Calculated properties

compound, space group, case, theory, result
SrScAs, "P4/nmm, No. 129", "(101) face, 11.6 Å thick film", r²SCAN+SOC, work function 3.42 eV
AuSn4Sb3, "Pmn2_1, No. 31", "(010) face, 8.0 Å thick film", r2SCAN, mean distance to the nearest neighbour 2.715 Å; distance between the film's outermost nuclei 5.541 Å; shortest distance between two atoms 2.632 Å
Cs3KNiO4, "Cm, No. 8", -, r2SCAN, net magnetic moment 0.22 μB/atom
Mg3ScZn8, "P3m1, No. 156", "neutral Mg on the Zn site (Mg_Zn) (site 2 of 4), 36-atom simulation cell", r2SCAN, density of states within about 0.4 eV of the Fermi level 0.330 states/eV per atom